Compound, Space group, Case, Method, Lowest optical phonon frequency at Γ (imaginary shown as negative) [cm⁻¹]
ScAg₂Si₂, "I4/mmm, no. 139", on the lattice of EuAg2Si2, HSE06, 38.71
CaZrN₂, "R3̄m, no. 166", at 8 GPa, WC, 172.1
Ba₂IrNiO₆, "Fm3̄m, no. 225", +1% biaxial strain in the (001) plane, r²SCAN, 120.5
BaGa2Te4, Cccm, -, r²SCAN, 30.38